Simulation summary

Within r2SCAN+rVV10, with polar phonons by Feynman's polaron, KScSeS (space group P2/m, no. 10) is found to have a mass of the holes' large polaron of 0.713 mₑ.